First-principles data

Y₃Zr₇Pt₆ (Amm2, #38)
functional: r²SCAN
ρ_calc: 10.31 g/cm3
cohesive energy of the solid: 6.34 eV/atom
Fermi-level density of states: 1.036 per eV per atom